Computed values

TiTa4 (R-3m) / DFT-HSE06 / near-Fermi-level density of states (DOS, window half-width ≈ 0.4 eV): 1.157 states/eV per atom